{"formula": "WSeS", "sg": "C2/m", "case": "sheet, 2 layers", "xc": "PET-OMAD-S+D3(BJ) (machine-learned potential)", "energy of cleavage [J m⁻²]": 0.9}
{"formula": "AgSO3F", "sg": "C2/m", "case": "sheet, 1 layer", "xc": "SevenNet-l3i5+D3(BJ) (machine-learned potential)", "energy of cleavage [J m⁻²]": 0.3}
{"formula": "PdTiMoSe6", "sg": "Cm", "case": "sheet, 2 layers", "xc": "PBE+D3(BJ)", "energy of cleavage [J m⁻²]": 0.6}
{"formula": "VSnS4", "sg": "C2/m", "case": "sheet, 2 layers", "xc": "PBE+D3(BJ)", "energy of cleavage [J m⁻²]": 0.4}
{"formula": "InGaS2", "sg": "P-3m1", "case": "sheet, 3 layers", "xc": "PBE+D3(BJ)", "energy of cleavage [J m⁻²]": 0.3}
{"formula": "Ti3SnS8", "sg": "P-3m1", "case": "sheet, 2 layers", "xc": "r²SCAN+rVV10", "energy of cleavage [J m⁻²]": 0.3}
{"formula": "HfPtS4", "sg": "P2/m", "case": "sheet, 3 layers", "xc": "PBE+D3(BJ)", "remark": "doubtful: the cells may differ in a second way, such as a distortion that only some of them made, so their differences needn't come from the stated change", "energy of cleavage [J m⁻²]": 0.4}
{"formula": "In2SeS", "sg": "P-3m1", "case": "sheet, 3 layers", "xc": "revPBE+D3(BJ)", "energy of cleavage [J m⁻²]": 0.5}
{"formula": "ZrSeTe", "sg": "P3m1", "case": "sheet, 1 layer", "xc": "LDA", "energy of cleavage [J m⁻²]": 0.3}
{"formula": "InGaSe2", "sg": "R3m", "case": "sheet, 3 layers", "xc": "LDA", "energy of cleavage [J m⁻²]": 0.2}
{"formula": "orthorhombic GeS", "sg": "Pnma", "case": "sheet, 3 layers", "xc": "LDA", "remark": "doubtful", "energy of cleavage [J m⁻²]": 0.5}
{"formula": "WMoSe4", "sg": "Pmmn", "case": "sheet, 5 layers", "xc": "PBE+D3(BJ)", "energy of cleavage [J m⁻²]": 0.6}
{"formula": "W2MoS5Se", "sg": "Cm", "case": "sheet, 1 layer", "xc": "PBE+D3(BJ)", "energy of cleavage [J m⁻²]": 0.5}
{"formula": "Bi2Te3", "sg": "R-3m", "case": "sheet, 1 layer", "xc": "r²SCAN+rVV10", "energy of cleavage [J m⁻²]": 0.3}
{"formula": "NbSe2", "sg": "P63/mmc", "case": "sheet, 2 layers", "xc": "optB88-vdW", "energy of cleavage [J m⁻²]": 0.4}
{"formula": "Al2SeS", "sg": "P63mc", "case": "sheet, 3 layers", "xc": "PBEsol+D3(BJ)", "energy of cleavage [J m⁻²]": 0.4}